Computed values

With HSE06+rVV10 on r2SCAN+rVV10 geometries, we obtain for single iron adatom on suspended monolayer WS2 (1H polytype) without defects (remark: the same calculation in r2SCAN+rVV10 missed its lab check) a −ΔE_ads at the most stable site, relative to the free atom of 0.63 eV and an energy at the top of the pass-through barrier, relative to the atom far from the sheet of 1.99 eV. With LAK on r2SCAN geometries, we obtain for an O atom (bonded to 1 In and 2 Ga at 1.84 to 2.13 Å) in melt-quenched amorphous InGaZnO4 (quench rate 270 K/ps) (defect-free, quenched sample 3) (remark: such values missed their lab check; a learned potential made the glass) a ¹⁷O quadrupolar coupling constant C_Q of 5.38 MHz. With rev-vdW-DF2//r2SCAN+rVV10, we obtain for PCl3 on α-quartz SiO2(0001) with 9.7 geminal silanols per nm² (coverage 0.70 per nm², intact) (remark: the same calculation in r2SCAN+rVV10 missed its lab check) an adsorption energy, negative when adsorption is favourable of -0.29 eV. With DFT (r2SCAN), we obtain for titanium (space group P63/mmc) (in shear on (0001) along [2-1-10], other stresses relaxed) (remark: in r2SCAN the structure is unstable, or nearly so, even before it's strained) a relative change in shear-plane spacing at 1.4% shear strain of 0.0 %, a relative change in shear-plane spacing at 3.5% shear strain of 0.0 %, a relative change in shear-plane spacing at 7% shear strain of 0.1 %, a relative change in shear-plane spacing at 10.5% shear strain of 0.2 %, a relative change in shear-plane spacing at 14% shear strain of 0.4 % and a relative change in shear-plane spacing at 17.5% shear strain of 0.4 %. With LAK on r2SCAN geometries, we obtain for an O atom (bonded to 1 In, 1 Ga and 2 Zn; 2.97 Å from the defect) at an O vacancy holding two H (charge +2; as one H on metal and a hydroxyl; the missing O was bonded to 2 In and 2 Zn; nearest metals Zn at 1.9 Å, In at 2.2 Å, In at 2.2 Å, Zn at 2.6 Å and Zn at 3.5 Å) in a-In–Ga–Zn–O with cation ratio In:Ga:Zn = 2:1:1 (remark: such values missed their lab check; a learned potential made the glass) a ¹⁷O quadrupolar coupling constant C_Q of 0.88 MHz. Calculations on the reaction O3* → O2* + O* on Ir(111) precovered with 9.7 O per nm² (1.03 nm² cell) with optB88-vdW//rev-vdW-DF2 (remark: not checked against measurements; the layer rearranges into a higher form than its reference, and a lower one may exist; it may split as it lands; the search may have missed a lower arrangement of the layer) yield a ΔE_rxn (species adsorbed separately) of -1.01 eV. Calculations on interstitial H near the Si(001)/Si4O5N2 interface (1.3 Å into the Si from interface 1, bonded to 1 Si at charge +1, bonded to 1 Si at charge -1, Fermi level at the VBM of Si, against H2 molecules) with hybrid DFT (HSE06) (remark: one site in one model; includes a wider rearrangement of the stack; not converged with the cell's size; its depth differs with its charge; not checked against measurements) yield a defect formation energy E_f for q = -1 of 0.89 eV. Calculations on the ligand transfer F* + SiCl4 → Cl* + SiFCl3, which hands Cl to a top Ga atom (originally bonded to 3 F and 2 O; already with 2 Cl in place of as many F) on fluorinated β-Ga2O3(010), with 11.6 F per nm² (1.37 nm² cell) with r2SCAN+rVV10 (remark: the surface is metastable, as it has a lower form) yield a ZPVE correction to the activation barrier from the adsorbed state of -0.01 eV, a ZPE(TS) − ZPE(separated reactants) of 0.01 eV and a zero-point vibrational energy correction to the adsorption energy before reaction of 0.02 eV. With r2SCAN+rVV10, we obtain for (Al, F) co-substituted perovskite BaTiO3 (1 Al on Ti sites and 1 F on O sites per 8 formula units) (lowest arrangement found, stress-free, space group Cm, pseudocubic axes a ≤ b ≤ c) (remark: not checked against measurements) a lattice constant a of 3.958 Å, a lattice constant b of 3.958 Å, a lattice parameter c of 4.058 Å, a volume per formula unit of 63.58 Å^3, an average M–X–M angle between connected octahedra of 174.2 ° and a largest absolute difference between a cell angle and 90° of 0.1 °. Calculations on Si migration by the interstitial mechanism in monoclinic ZrO2 (space group P21/c) (path: the lowest for long-range travel within one plane, charge +4) with hybrid DFT (HSE06) (remark: not checked against measurements) yield a migration barrier of 2.43 eV, a migration volume (positive if pressure raises the barrier) of -3.8 Å^3, a biaxial strain sensitivity of the activation energy for migration, (001) plane, tension positive of -79 meV/% and a strain sensitivity of the diffusion (migration) barrier, ∂E_m/∂ε, uniaxial stress along [100], tension positive of 148 meV/%. With CCSD(T)//PBE0-D3(BJ), we obtain for the gas-phase reaction AsH2(OiPr) → AsH2 + OiPr (remark: not checked against measurements) a ΔH_diss(298 K) of the bond of 283.6 kJ/mol. With hybrid DFT (HSE06), we obtain for an O vacancy near where Al2O3 meets the cation-terminated (001) face of In0.5Ga0.5As (3.3 Å into the amorphous Al2O3 from interface 2, the lower cation-terminated (001) face of In0.5Ga0.5As against Al2O3, at a site bonded to 3 Al) (remark: one site in one model; shallow levels aren't counted; a nearby site is lower; a lower state of another sort isn't counted; a lower structure may be missing) a defect charge q stable over the whole In0.5Ga0.5As bandgap of 2 e. Calculations on the antipolar Pbca phase of Hf0.5Zr0.5O2 with Zn substituted on 9.38% of the cation sites and 4.69% of the O sites vacant for charge compensation (stress-free, one quasi-random Zr15Hf14Zn3O61 cell) with HSE06 on r2SCAN+rVV10 geometries (remark: not checked against measurements) yield a computed band gap (counting any defect levels) of 5.18 eV. Calculations on Pca2₁ Hf0.5Zr0.5O2 with 6.25% Y on cation sites, compensated by vacancies on 1.56% of O sites (stress-free, one quasi-random Hf15Zr15Y2O63 cell, lowest unconstrained path found for polarization reversal in 32 formula units) with HSE06 on r2SCAN+rVV10 geometries yield a computed band gap (at the transition state) of 5.34 eV. With ωB97M-V//ωB97X-D3(BJ), we obtain for the gas-phase dissociation TeOBr2⁻ → TeBr2 + O⁻ (remark: not checked against measurements) an E_diss at 0 K of 4.80 eV. With DFT-PBEsol, we obtain for Ni on Ru's site in hcp Ru (space group P63/mmc) (remark: this method missed its lab check) a ΔE_f at a hydrostatic volume change ΔV/V_0 = -1.5% of -81 meV, a ΔE_f at a hydrostatic volume change ΔV/V_0 = +1.5% of 73 meV, a ΔE_f at -2% biaxial strain in the (001) plane of -182 meV, a ΔE_f at +2% biaxial strain in the (001) plane of 118 meV, a change in defect formation energy at -1% strain under uniaxial stress along [100] of -32 meV and a change in defect formation energy at +1% strain under uniaxial stress along [100] of 24 meV. Calculations on the reaction Hf-O + HBr → Hf-Br + H-O of one molecule with one Hf-O bond in glassy HfO2 (at one 2.17 Å bond picked for a low transition state, with the attacked Hf bonded to 7 O, and the leaving O to 4 Hf at angles of 101°, 106° and 130° to the bond, in the product) with r2SCAN+rVV10 (remark: a learned potential made the glass; other bonds change too; the molecule splits at another bond first; the attacked bond doesn't fully break) yield a Bader charge on Hf at the site of attack of 2.64 e, a partial charge (Bader) on the leaving O of -1.34 e, a partial charge (Bader) on the molecule's Br of -0.65 e and a Bader charge of the transferred hydrogen of 0.63 e. Calculations on the gas-phase reaction W(C2Me2)(CO)5 → W(C2Me2)(CO)4 + CO (C2Me2: 2-butyne) with a collision-limit estimate on CCSD(T)//PBE0-D3(BJ) (remark: not checked against measurements) yield a log10 k_∞ (s⁻¹), upper bound, 200 °C of 8.9, a log10 k_∞ (s⁻¹), upper bound, 300 °C of 10.4 and a log10 k_∞ (s⁻¹), upper bound, 400 °C of 11.3. Calculations on one Y atom adsorbed on free-standing monolayer h-BN with a six-atom (one-ring) hole whose 6 rim atoms are each capped by one H with r2SCAN+rVV10 (remark: not checked against measurements; assumes that the spin changes freely) yield a trans-sheet penetration energy barrier measured from the as-landed position of 0.59 eV. With r2SCAN+rVV10, we obtain for tetragonal (P42/nmc) Hf0.5Zr0.5O2 with La on 6.25% of the cation sites and compensating vacancies on 1.56% of the O sites (clamped to the polar phase's (111) plane at -2% biaxial strain, in its own lowest orientation, one quasi-random Hf15Zr15La2O63 cell) (remark: the tetragonal cell is distorted, and is tetragonal only on average) an average transverse effective charge Z*_T of La of 4.24 e, an average transverse effective charge Z*_T of Hf of 5.19 e, an average transverse effective charge Z*_T of Zr of 5.30 e and an average transverse effective charge Z*_T of O of -2.63 e. Calculations on the gas-phase dissociative electron attachment e⁻ + SeMeBr → SeBr + CH3⁻ with ωB97M-V//ωB97X-D3(BJ) (remark: not checked against measurements) yield a thermodynamic threshold energy at 0 K of 2.49 eV. With r2SCAN + spin-orbit coupling, we obtain for TiGeSb (space group P4/nmm) (r2SCAN structure) an average Fermi velocity of 5.52 ×10⁵ m/s. With DFT-PBEsol, we obtain for a single Ru adatom on a single pseudomorphic layer of Co on Rh(111) (remark: functionals disagree on its spin; the added element's arrangement is assumed) a shortest distance to an Co atom at the transition state of the lowest-barrier hop of 2.26 Å, a saddle-point height over the outermost atom of the clean surface, lowest-energy hopping path of 1.48 Å, a Bader charge at the saddle point for the most favorable hop of -0.15 e and an abs(μ_spin) on the adatom (Hirshfeld, easiest-hop saddle) of 1.51 μ_B. Calculations on gaseous tBuOH (name: tert-butanol) with ωB97M-V without VV10//ωB97X-D3(BJ) yield a permanent dipole moment (PDM) of 1.61 D and an average static electronic dipole polarizability of 8.63 Å^3.